NbC (space group Fm-3m, cubic), solute Hf atoms, chemical-potential range limited by precipitation of the pure elements or by vacancies forming spontaneously, without other compounds as competing phases / r2SCAN meta-GGA (remark: this method missed its lab check; this route is in doubt) / Q (V_Nb mechanism, equilibrium, Nb-rich, from the most stable site) 8.31 eV / equilibrium activation energy Q for diffusion via Nb vacancies in the C-rich limit, measured from its lowest-energy site 8.25 eV
Nb₂N (space group P-31m, trigonal), solute Cr atoms, chemical-potential range limited by precipitation of the pure elements or by vacancies forming spontaneously, without other compounds as competing phases / r2SCAN meta-GGA (remark: this method missed its lab check) / Q (V_Nb mechanism, equilibrium, Nb-rich, from the most stable site) 5.48 eV / equilibrium activation energy Q for diffusion via Nb vacancies in the N-rich limit, measured from its lowest-energy site 3.90 eV
NbN (space group P-6m2, hexagonal), solute Hf atoms, chemical-potential range limited by precipitation of the pure elements or by vacancies forming spontaneously, without other compounds as competing phases / r2SCAN meta-GGA (remark: this method missed its lab check) / Q (V_Nb mechanism, equilibrium, Nb-rich, from the most stable site) 6.43 eV / equilibrium activation energy Q for diffusion via Nb vacancies in the N-rich limit, measured from its lowest-energy site 3.78 eV